1. In2Zn2Ca2Ba (R-3m): r²SCAN+SOC (remark: doubtful: it includes the strain energy of another functional's geometry) formation energy from the elements -0.42 eV/atom
2. AlB2-type hafnium diboride (P6/mmm): r2SCAN formation energy from the elements -1.07 eV/atom; vs measured: formation enthalpy = -334.7 kJ/mol (hexagonal, 298 K)
3. BaMg2Pt (Cmcm): optB86b-vdW (remark: doubtful: it includes the strain energy of another functional's geometry) formation energy from the elements -0.60 eV/atom
4. NbSeSH (R3m), 1 + 1 superlattice: RPA@r²SCAN formation energy from the elements -0.90 eV/atom
5. GaAg2Ba (R-3m): SevenNet-l3i5 (machine-learned potential) formation energy from the elements -0.29 eV/atom
6. Au2SrBaSi2 (P-6m2), superlattice, 2/2 stacking: r2SCAN formation energy from the elements -0.69 eV/atom
7. Si2Ge2N4SO (Cm), superlattice, 2/2 stacking: r2SCAN formation energy from the elements -0.96 eV/atom
8. strontium astatide (SrAt2) (P-3m1): r²SCAN+rVV10 (remark: doubtful: it includes the strain energy of another functional's geometry) formation energy from the elements -1.93 eV/atom
9. ordered YCd0.5Zn0.5 (Pmma): r2SCAN formation energy from the elements -0.41 eV/atom
10. YCoFeSiGe (Pmn21), 2 + 2 superlattice: r2SCAN formation energy from the elements -0.57 eV/atom
11. Ga4Co4CaSr (P2/c), superlattice, 2/2 stacking: HSE06 formation energy from the elements 0.02 eV/atom
12. CVMo (P-3m1), 2 + 2 superlattice: rev-vdW-DF2 (remark: doubtful: it includes the strain energy of another functional's geometry) formation energy from the elements -0.35 eV/atom
13. BaSrAu3Al4As (Pmm2), 1 + 1 superlattice: LDA (remark: doubtful: it includes the strain energy of another functional's geometry) formation energy from the elements -0.67 eV/atom
14. Mn6CoNi (P-6m2), 2 + 2 superlattice: MACE-MPA-0 (machine-learned potential) formation energy from the elements -0.02 eV/atom
15. Sn2GaAlBa2H2 (P3m1), superlattice, 2/2 stacking: PET-MAD-S 1.6 (machine-learned potential) formation energy from the elements -0.62 eV/atom
16. MoAs (I41md): WC (remark: doubtful: it includes the strain energy of another functional's geometry) formation energy from the elements -0.20 eV/atom
17. BiIn2Au2 (P3m1): PBEsol formation energy from the elements -0.02 eV/atom
18. Pt2TeSeS2 (P3m1), 1 + 1 superlattice: rev-vdW-DF2 formation energy from the elements -0.39 eV/atom
19. LuLaCa4Ge2N2 (P4/mmm), superlattice, 2/2 stacking: r2SCAN formation energy from the elements -1.08 eV/atom
20. Pt2B (P6_3/mmc): vdW-DF3-opt1 formation energy from the elements -0.18 eV/atom
21. BaPdRuSiGe (C222), 1 + 1 superlattice: LDA formation energy from the elements -0.65 eV/atom
22. InBiTeSe (P3m1), 3 + 3 superlattice: PET-OMAD-S+D3(BJ) (machine-learned potential) formation energy from the elements -0.29 eV/atom
23. MnAg4ZnAl2 (P4/mmm): vdW-DF-cx (remark: doubtful: it includes the strain energy of another functional's geometry) formation energy from the elements -0.02 eV/atom
24. W3Pb (Pm-3n): SCAN formation energy from the elements 0.87 eV/atom
25. ordered Pd2Te0.5S0.5 (P-3m1), superlattice, 2/2 stacking: r²SCAN+rVV10 formation energy from the elements -0.19 eV/atom
26. Mn2TaHf (P4/mmm): PET-OMat-S (machine-learned potential) formation energy from the elements -0.24 eV/atom
27. Ga2InP2Sb (Imm2): PBEsol formation energy from the elements -0.20 eV/atom
28. PdCoSi2 (P2_1/m), superlattice, 1/1 stacking: SOGGA formation energy from the elements -0.69 eV/atom
29. δ-Al3Pd2: SOGGA (remark: doubtful: it includes the strain energy of another functional's geometry) formation energy from the elements -0.76 eV/atom
30. GaAuBa (Pnma): r2SCAN formation energy from the elements -0.64 eV/atom
31. RhMo3 (Pm-3n): optB88-vdW (remark: doubtful: it includes the strain energy of another functional's geometry) formation energy from the elements 0.03 eV/atom
32. HgCdC2N4 (R-3m), superlattice, 2/2 stacking: HSE06 formation energy from the elements 0.31 eV/atom